K₂UW₂O₁₀(011) slab in #62 by DFT-r2SCAN → surface energy 0.44 J/m²
K₃NaSn₄O₆(123̄2) slab in #146 by DFT-r2SCAN → surface energy 0.50 J/m²
LiSr₂₃Zr₄O₃₂(110) slab in #8 by DFT-r2SCAN → surface energy 0.62 J/m²
NiCu2Al3 in P-3m1, (10-10) surface, no spin by DFT-r2SCAN → surface energy 1.47 J/m²
chalcopyrite GaAlAs₂(110) slab by DFT-r2SCAN → surface energy 0.78 J/m²
Nd₃NS₃(001) slab in #62 by DFT-r2SCAN → surface energy 0.52 J/m²
silver(I) chloride (AgCl) in #216, (210)-oriented surface by r2SCAN+rVV10 (remark: perhaps lowered by a distortion) → surface energy 0.23 J/m²
La₅ON₄(001) slab in #87 by r2SCAN+rVV10 → surface energy 0.89 J/m²
lutetium tritelluride (LuTe₃) in #4, (001)-oriented surface by r2SCAN+D4 → surface energy 0.11 J/m²
calcium selenide (CaSe) in #194, (112̄8)-oriented surface by DFT-r2SCAN → surface energy 0.63 J/m²
Tl₂Sr₄O₇(001) slab in #63 by DFT-r2SCAN → surface energy 0.80 J/m²
Ti₂CoNiSb₂(100) slab in #115, nonmagnetic calculation by DFT-r2SCAN → surface energy 1.40 J/m²
Sr₂Al₇Ge(001) slab in #123 by DFT-r2SCAN → surface energy 0.46 J/m²
ThZrO₄(331) slab in #227 by DFT-r2SCAN → surface energy 1.01 J/m²
Bi2P3N7 in P-421m, (001) surface by DFT-r2SCAN → surface energy 0.53 J/m²
Nb₃V₂Ge₃C(112̄0) slab in #193 by r2SCAN+rVV10 → surface energy 2.30 J/m²
La₂Au₂Ti₃O₁₀(111) slab in #64 by DFT-r2SCAN (remark: may be polar) → surface energy 1.04 J/m²
Al23VTe12S24 in P1, (01-1) surface by DFT-r2SCAN (remark: may be polar) → surface energy 0.60 J/m²
Y5NiBi2 in Pnma, (101) surface, no spin by DFT-PBEsol → surface energy 1.04 J/m²
TlAg₁₆Ga₇B₈O₃₂(011) slab in #1 by DFT-r2SCAN → surface energy 0.51 J/m²
Ir₆BeZnGa₄(100) slab in #99 by DFT-r2SCAN → surface energy 1.91 J/m²
Li₂AgAsS₄(101) slab in #82 by r2SCAN+rVV10 → surface energy 0.45 J/m²
LiIrPd₃Zn₃(101̄1) slab in #166 by DFT-r2SCAN → surface energy 1.56 J/m²
Ge₅₃Te(111) slab in #216 by DFT-r2SCAN → surface energy 0.94 J/m²